A Lu atom occupying a Pb lattice site (LuPb) (site 2 of 2) in trilead tetraoxide [Pbam] (1 in 12) was studied in DFT-PBEsol, where its substitution energy E_sub equals -4.41 eV.